Simulation summary

crystal, system, theory, remark, In 3d core-level binding energy shift relative to the In average in the defect-free film [eV]
amorphous InGaZnO4 of low density (5.53 g/cm³), "In atom (with a share of the trapped electrons; neighbours O at 2.16, 2.23, 2.28 and 2.42 Å; nearest metal In at 2.86 Å; 3.99 Å from the defect) at interstitial H (charge -1; as a hydroxyl; nearest metals Zn at 2.5 Å, Zn at 2.5 Å, In at 2.6 Å, Ga at 2.7 Å and Ga at 2.9 Å)", HSE06 ΔSCF on r2SCAN geometries, "not checked against measurements; a learned potential made the glass; metals trap two of the electrons, and in HSE06 such forms are almost never as stable as charge +1; without the cell's charged background, about 0.2 eV higher per unit of positive charge", 0.08